Simulation summary

Sc2Te3 (010) surface (#15), 18.3 Å film by GGA-PBEsol -> EA 4.64 eV
CsGaHg2Se4, slab cut parallel to the (001) plane, about 9 Å thick (on the ordered crystal's own axes), with Zn for the outermost Hg by HSE -> EA 3.62 eV
Al3AsGa2P4 (010) surface (#44), 5.8 Å film by rSCAN -> EA 5.11 eV
Cu2O3 (010) surface (#43), 5.9 Å film by HSE -> EA 6.40 eV
MgZn2WN4 (I-42m), (100) surface, 7.0 Å film by HSE -> EA 5.44 eV
BiBr3 (#14), 2D sheet, 2 layers by optB88-vdW -> EA 4.60 eV
BiO6ScSr2 (11-20) surface (#148), 11.6 Å film by SCAN+rVV10 -> EA 4.45 eV
Al3As2InP2 (11-20) surface (#160), 10.0 Å film by vdW-DF-cx -> EA 4.51 eV
CsSrBr3 (R-3), (11-20) surface, 8.1 Å film by sX-LDA -> EA 2.46 eV
BaF8Mo2 (010) surface (#71), 8.3 Å film by HSE (remark: not the ground state) -> EA 2.94 eV
BiNaSr, slab cut parallel to the (10-10) plane, about 7 Å thick (on the ordered crystal's own axes), with Ca for the outermost Sr by HISS+SOC -> EA 3.09 eV
SnTaNbO6 (Cm), (010) surface, 5.8 Å film by GGA-PBEsol -> EA 4.13 eV
CaMg2O8P2 (10-11) surface (#147), 11.5 Å film by HSE -> EA 1.64 eV
CaMgO2, slab cut parallel to the (010) plane, about 9 Å thick, with Cd for the outermost Mg by HSE -> EA 1.35 eV
YS2 (C2/m), (010) surface, 4.3 Å film by HSE -> EA 2.97 eV
C4Hf2SiZr (11-20) surface (#156), 7.0 Å film by r²SCAN -> EA 2.57 eV
KPF6 (R-3), (11-20) surface, 11.0 Å film by r²SCAN -> EA 1.14 eV
SrGeOSe2 (P212121), (100) surface, 7.0 Å film by r²SCAN+rVV10 -> EA 3.09 eV
Ag2GeHgS3Se (010) surface (#8), 4.0 Å film by rMS-RPBEl -> EA 3.76 eV
CrInO3 (10-11) surface (#148), 8.6 Å film by r²SCAN -> EA 4.63 eV
TeZn (010) surface (#59), 6.6 Å film by HSE -> EA 3.37 eV [experiment: TeZn (F-43m): electron affinity 3.5 eV (300 K)]
ClGdO3Se (010) surface (#62), 3.5 Å film by GGA-PBEsol -> EA 4.19 eV
Cs2ThI6 (P-3m1), (10-10) surface, 21.7 Å film by r²SCAN+rVV10 -> EA 2.32 eV
Sn2HgS3 (I4/mmm), (110) surface, 11.5 Å film by r²SCAN -> EA 3.85 eV
BiCuP2Se6 (#148), 2D sheet, 1 layer by DFT-LDA (remark: doubtful) -> EA 4.65 eV
In2Te3 (#12), 2D sheet, 1 layer by HISS -> EA 3.87 eV
INbO2 (#62), 2D sheet, 2 layers by HSE06+D3(BJ) -> EA 4.54 eV
CdCl6Sn (11-20) surface (#148), 9.4 Å film by HSE12 -> EA 5.90 eV
Bi2F2OS (110) surface (#26), 10.3 Å film by vdW-DF3-opt2 -> EA 4.42 eV
CaITeTl (#160), 2D sheet, 1 layer by HSE (remark: doubtful) -> EA 3.44 eV
CsS2Sc (11-20) surface (#194), 9.6 Å film by GGA-PBEsol -> EA 2.33 eV
CrO4U (001) surface (#14), 10.7 Å film by GGA-PBEsol -> EA 3.40 eV